First-principles data

LC-ωPBE-D3(BJ)/SMD//B3LYP-D4 run on strained SiO2 etching by HF2⁻(aq) (ring cluster SiF2O(SiH2O), Si-O bond broken at SiF2-O), 3 further explicit waters, etchant at 1 mol/L, associative path (remark: this method missed its lab check) finished: maximum Gibbs energy rise from the reactants or any minimum to a later transition state at 25 °C = 36.6 kJ mol⁻¹, base-10 logarithm of the per-bond Eyring rate in s⁻¹ at 25 °C and an etchant concentration of 1 mol L⁻¹ = 6.4
LC-ωPBE-D3(BJ)/SMD//B3LYP-D4 run on silicon–oxygen bond rupture by F⁻ together with NH4⁺ in water for the Si(CH3)(OH)2–OSiH3 cluster representing a low-k organosilicate, 3 further explicit waters, etchant at 1 mol/L, its parts already together, associative path (remark: this method missed its lab check) finished: maximum Gibbs energy rise from the reactants or any minimum to a later transition state at 25 °C = 71.6 kJ mol⁻¹, log10 of the Eyring rate constant per bond (s⁻¹) at 25 °C and 1 M preassociated etchant = 0.3
PBE0-D3(BJ)/SMD//B3LYP-D4 run on the aqueous cleavage of the Si-Si bond of Si(SiH3)F2-SiH3 (a cluster model of silicon) by water (helped by H3PO4), 3 further explicit waters, etchant at 1 mol/L, associative path (remark: this method missed its lab check) finished: maximum Gibbs energy rise from the reactants or any minimum to a later transition state at 25 °C = 84.8 kJ mol⁻¹, base-10 logarithm of the per-bond Eyring rate in s⁻¹ at 25 °C and an etchant concentration of 1 mol L⁻¹ = -2.1
ωB97M-V/SMD//B3LYP-D4 run on aqueous In(OH)2(H2O)-OIn(OH)2(H2O) + H3PO4 reaction (In–O cleavage, In2O3 cluster model), 3 further explicit waters, etchant at 1 mol/L, a path on which the metal first binds the new group (remark: this method missed its lab check; the metal has fewer neighbors than in many solids, so may react far more easily than its film; the metal may hold too few waters; ωB97M-V's barriers on metals are below measured ones; forms with a further bridge, which can be much lower, were left out) finished: maximum Gibbs energy rise from the reactants or any minimum to a later transition state at 25 °C = 31.8 kJ mol⁻¹, base-10 logarithm of the per-bond Eyring rate in s⁻¹ at 25 °C and an etchant concentration of 1 mol L⁻¹ = 7.2